Formula  Symmetry  Functional  Enthalpy of mixing ΔH_mix from the P213 end members MnSi and MnGe [meV atom⁻¹]
Mn4Si3Ge  R3  PET-OMat-S (machine-learned potential)  31.15